{"formula": "a 5-atom Ru cluster on a free monolayer of MoS2, with one top S in 16 missing", "case": "lowest form found, unreacted with the surface", "xc": "rev-vdW-DF2", "remark": "the same calculation in r2SCAN+rVV10 missed its lab check; each separated part has a vacancy of its own; rests on an intact structure that is metastable against reacting with the surface", "adatom detachment energy (one atom, final state an isolated adatom) [eV]": 0.52}